DFT results

InSbSeTe2, neutral Te vacancy (next to 3 In) in a sheet, 35-atom cell by HSEsol → calculated widest gap near the Fermi level 0.924 eV
Ti8Al2CN3O2 (Cm) by r2SCAN+rVV10 → density of states within about 0.4 eV of the Fermi level 0.391 states/eV per atom
GaZnMg4 (110) surface (P4/mmm, tetragonal), 9.2-Å-thick slab by PBEsol → work function 3.87 eV
ordered K0.6Na0.4I (010) surface (Immm, orthorhombic), 3.4-Å-thick slab by GAM → calculated band gap 3.54 eV
Mo5WTiTa (P42/mmc, tetragonal) by LAK → density of states within about 0.4 eV of the Fermi level 0.629 states/eV per atom
wurtz-stannite CdLi2GeS4 (110) surface, 10.2-Å-thick slab by LDA (remark: doubtful: it includes the strain energy of another functional's geometry) → surface energy 0.39 J/m2
ReRb2I6 (111) surface (Fm-3m, cubic), 13.0-Å-thick slab by r2SCAN (remark: not the ground state) → ionization energy 5.75 eV
BiCa (110) surface (P4/mmm, tetragonal), 13.1-Å-thick slab by r2SCAN+D3(BJ) → surface energy 0.60 J/m2
AlB2-type scandium diboride (10-11) surface (P6/mmm, hexagonal), 17.1-Å-thick slab by vdW-DF3-opt2 → work function 4.02 eV; vs measured: ScB2 (P6/mmm): work function 2.8 eV (Richardson value, stabilized emission, A = 4.6 A/cm2/K2, thermionic emission)
GaZnMg6 (Amm2, orthorhombic) by BLYP → density of states within about 0.4 eV of the Fermi level 0.378 states/eV per atom
IrY2LaO7 (Cmcm, orthorhombic) by r2SCAN-L → net moment 0.18 μB/atom
ordered Mg0.6Cd0.2Hg0.2Se0.2Te0.8 (P1, triclinic) by r2SCAN → mean distance from Mg to its 4 nearest neighbours 2.741 Å
BiBaSbO4 (C2/m, monoclinic) by DD-PBE0 → calculated band gap 4.30 eV
NaYP2O7 (sodium yttrium diphosphate) (P21, monoclinic), Si_P center (site 1 of 2), substitution level 1/8 by MACE-MPA-0 (machine-learned potential) → substitution energy 0.38 eV
VWTaC3 (P3m1), (11-20) surface, 7.6 Å film by PBEsol → calculated band gap 0.00 eV
GaAuSr4 (P4/mmm, tetragonal) by r2SCAN → density of states within about 0.2 eV of the Fermi level 0.872 states/eV per atom